Computed values

CaRhSiN (space group P4/nmm) by DFT-PBEsol -> formation energy from the elements -1.11 eV atom⁻¹
LaH2Br (space group R-3m), at 1.5 GPa by HSE06+D3 -> relative volume change -4.990 %
TaNbAu3 (space group Cmcm) by DFT-PBEsol -> bulk elastic modulus 197 GPa
BaMgGa3 (space group F222) by DFT-PBEsol -> density of states within about 0.4 eV of the Fermi energy 0.353 states/eV per atom
ordered Ge0.5Si0.5MoSb (space group P-4m2) by DFT-PBEsol -> unscreened plasma energy averaged over polarisation directions 3.067 eV, Drude ħω_p (ab-plane component) 3.295 eV, c-axis unscreened plasma energy 2.549 eV, direction-averaged ρλ 16.12 10⁻¹⁶ Ω m², in-plane ρλ product 13.63 10⁻¹⁶ Ω m², out-of-plane (c-axis) ρλ product 25.38 10⁻¹⁶ Ω m²
Y2Co3RuP4 (space group C222) by DFT (r2SCAN) -> density of states within about 0.4 eV of the Fermi energy 0.411 states/eV per atom, spin polarization near the Fermi level 12.39 %, maximum phonon frequency at Γ (simulation cell) 427.0 cm⁻¹, maximum site-projected spin moment 0.935 μB, YCo2P2–YRu2P2 mixing energy (I4/mmm endmembers as reference) 33.18 meV per atom
MgY3C (space group Pm-3m) by MACE-MPA-0 (machine-learned potential) -> atomic volume 24.5 Å³ per atom
CsScTe2 (space group R-3m) by DFT-PBEsol (remark: doubtful) -> ε(0) 16.5